Calculated properties

K3Cu8Se6 (C2/m) was studied in DFT (r2SCAN), where its real part of the dielectric function at 633 nm equals 7.5 and its Im(ε) at 633 nm equals 3.2. Within DFT (r2SCAN), CaLa<sub>2</sub>Sc (P4/mmm) is found to have an Im ε<sub>inter</sub> at ħω = 0.5 eV of 67, an Im ε<sub>inter</sub> at ħω = 0.75 eV of 35, an Im ε<sub>inter</sub> at ħω = 1 eV of 32, an Im ε<sub>inter</sub> at ħω = 1.25 eV of 27, an Im ε<sub>inter</sub> at ħω = 1.5 eV of 25 and an Im ε<sub>inter</sub> at ħω = 2 eV of 18.